## tetragonal Ge2ZrTiO6 (I4mm)
SCAN results
remark: doubtful: it includes the strain energy of another functional's geometry
ΔH_f: -2.4 eV/atom

## rhombohedral Ru4CSi3 (R3)
PBE results
ΔH_f: -0.2 eV/atom

## trigonal In3Al5P8 (P3m1)
r2SCAN results
ΔH_f: -0.6 eV/atom

## tetragonal CaPbZr2O6 (P4mm)
PBEsol results
ΔH_f: -2.9 eV/atom

## orthorhombic Ti2TaWAl8 (Imm2)
PET-OMat-S (machine-learned potential) results
ΔH_f: -0.3 eV/atom

## KEuPd5Ag5 (Cmm2)
r2SCAN results
ΔH_f: -0.2 eV/atom

## Co3PdMn2 (P3m1)
r2SCAN results
remark: doubtful: it includes the strain energy of another functional's geometry
ΔH_f: 0.2 eV/atom

## orthorhombic Cu2GeP2Cl2 (Fmm2)
TPSS results
remark: doubtful: it includes the strain energy of another functional's geometry
ΔH_f: 0.0 eV/atom